First-principles data

| Crystal | Symmetry | System | Method | Cleavage energy [J/m²] |
|---|---|---|---|---|
| ordered Sb2Se1.5Te1.5 | Pm, no. 6 | isolated sheet, 2 layers | MACE-MPA-0+D3(BJ) (machine-learned potential) | 0.48 |